Task: estimate the optB88-vdW result for α-bismuth trioxide (under biaxial strain of +0.8% in the (001) plane).
Answer: computed bandgap 2.34 eV
Measurements on unstrained Bi2O3 (α, P21/c) find a band gap of 2.84 eV (powder).

Task: estimate the hybrid DFT (HSE06) result for K$_2$NaInI$_4$ in P2/m, No. 10 (-0.75% axial strain in the [010] direction).
Answer: computed bandgap 3.48 eV

Q: What does mBEEF give for Mg₂AuN in R3m, rhombohedral?
A: The computed bandgap is 0.00 eV.

Q: What does HSE06+D3(BJ) give for AlPSiSe in P3m1?
A: The computed bandgap is 1.46 eV.